Computed values

Within PET-OMat-S (machine-learned potential), HfZr2CN2 (space group P-3m1) is found to have a Voigt–Reuss–Hill shear modulus of 148.3 GPa, a Hill Young's modulus EH of 365.9 GPa, a C11 of 426.9 GPa, a C12 of 128.4 GPa, a C13 of 138.9 GPa and a C33 of 393.5 GPa.